barium monoferrite (BaFe$_{2}$S$_{4}$)
functional: r²SCAN
lowest zone-centre optic mode frequency (negative when imaginary): -26.65 cm-1

Ge2 Sn1 (space group Pnnm, No. 58)
functional: HSE06
calculated energy band gap: 0.00 eV

In2 N1 Ti6 (space group P4/mmm, No. 123)
functional: r²SCAN
volume: 16.1 Å3/atom

Al2 As1 In3 Sb4 (space group R3m, No. 160)
functional: r2SCAN+D4
enthalpy of formation: -0.25 eV per atom

Ca3 Ge1 In2 (space group Cmmm, No. 65)
functional: HSE06
volume: 27.3 Å3/atom

B2 RhAl (space group Pm$\bar{3}$m, No. 221)
functional: optB88-vdW
volume: 13.6 Å3/atom

Ba1 La2 O2 (space group I4/mmm, No. 139)
functional: LAK
density of states within about 0.2 eV of the Fermi energy: 0.810 states/eV per atom

Cd1 O8 S2 Sr1 (space group R$\bar{3}$, No. 148), on the lattice of SrMgS2O8
functional: r²SCAN
lowest zone-centre optic mode frequency (negative when imaginary): 94.38 cm-1
mean high-frequency relative permittivity: 2.889
long-wavelength refractive index n$_{∞}$ averaged over polarisation directions: 1.700
refractive index difference n$_{e}$ − n$_{o}$: -0.011